{"formula": "Au3Pt5Ti", "sg": "Imm2, #44", "xc": "HISS", "remark": "doubtful: it includes the strain energy of another functional's geometry", "energy relative to the composition-weighted average of TiPt8 and TiAu8 in their I4/mmm forms [meV per atom]": -1.098}